formula  symmetry  case  functional  remark  total magnetic moment per atom [μ_B/atom]
Ga<sub>3</sub>Co<sub>4</sub>V  I4/mmm  -  DFT-PBEsol  -  0.3
MoNbO<sub>5</sub>  Amm2  at 2 GPa  DFT-PBEsol  -  0.1
NiCa<sub>2</sub>O<sub>4</sub>  I4/mmm  spins alternating (101) planes  DFT-PBEsol  -  0.0
tetragonal UNi2P2  No. 129  -  DFT (LDA)  -  0.3
Al<sub>5</sub>AgCo<sub>4</sub>  P4/mmm  -  DFT-r2SCAN  -  0.1
Mn5Sn6  Immm  -  DFT-r2SCAN  not the ground state; doubtful: it relaxed to a cell whose proportions differ from the given one's by over 8%  1.8
Ni<sub>2</sub>PdCu<sub>3</sub>Fe<sub>6</sub>  P4/mmm  -2.25% biaxial strain in the (001) plane  DFT-r2SCAN  -  1.6
GdY3Cu2O8  Amm2  +2% uniaxial strain along [010]  DFT-HSE06  doubtful  0.5